First-principles data

crystal, system, method, cell spin magnetic moment [μB], highest spin moment of any atom [μB]
PbFCl-type BaClF, "point defect S_Cl, 1 of 8 replaced", PBE+D3, 1, 0.949